Formula	Symmetry	Case	Theory	Result	lab value
orpiment (As₂S₃)	-	-	rev-vdW-DF2	theoretical smallest direct gap 1.787 eV	As2S3 (phase not stated): smallest direct gap = 2.9 eV (single crystal, 10 K, strong direct-transition edge, optical absorption)
Cu2HgSiSeS2Te	Cm	+1% uniaxial strain along [001]	r2SCAN	theoretical smallest direct gap 0.568 eV	-
C₂₈H₁₆N₂	C2/c	under 3 GPa pressure	r2SCAN+D4	theoretical smallest direct gap 1.576 eV	-
KNaLiAg₃P₂	R3m	-	HSE06	theoretical smallest direct gap 1.136 eV; median energy of the optical transitions 3.254 eV	-